At the GW (G0W0 from PBE) level, NaLiH2 (space group P4/mmm) (+1% biaxial strain in the (001) plane) shows a calculated lowest direct bandgap of 5.973 eV.
At the DFT (PBEsol) level, ScInN2 (space group R-3m) (at 4 GPa) (remark: without LO-TO splitting) shows a highest optical phonon frequency at Γ of 596 1/cm.
At the CHGNet 0.3.0 (machine-learned potential) level, Co3O4 (space group No. 227) (+4.5% biaxial strain in the (001) plane) shows a strain-induced change in total energy of 11.01 meV per atom and a mean in-plane stress σ_∥ (positive = tensile) of 3.697 GPa.
At the PET-OMat-S (machine-learned potential) level, PbSb (space group Fm-3m) shows a B_0 of 37 GPa.
According to DFT (PBE), GaAlAs2 (space group P3m1) has a volume of 23.6 Å3/atom.
At the MACE-MPA-0 (machine-learned potential) level, HfMgSi2O7 (space group No. 5) shows a volume of 11.8 Å3/atom.
At the WC level, Fe2Co3PtNi6 (space group Pm) shows an electronic density of states near the Fermi level (within about 0.4 eV) of 1.027 states/eV per atom, a spin polarization around the Fermi energy of -55.72 % and a largest local magnetic moment (spin contribution) of 2.764 μ_B.
At the r2SCAN meta-GGA level, SiS2 (space group No. 5) shows a direction-averaged hole mass m_h (harmonic mean) of 1.536 m₀.
According to PBE+U, FeCu2SiTe4 (space group No. 42) has a direction-averaged hole mass m_h (harmonic mean) of 0.257 m₀ and a largest local magnetic moment (spin contribution) of 3.532 μ_B.
At the DFT (PBEsol) level, Sc2In2GaN5 (space group R3m) (-0.5% biaxial strain in the (0001) plane) shows a perpendicular strain ε_⊥ along the (0001) normal of 0.255 %.
According to PW91, ordered Hg0.4Mg0.6S0.8Se0.2 (space group No. 160) (+1% biaxial strain in the (0001) plane) has a volume of 25.6 Å3/atom.
When HfSiO4 (amorphous) is measured, the band gap is 6.0 eV. According to HSE06@PBE, HfSiO4 (space group Cmmm) has a calculated E_gap of 3.71 eV.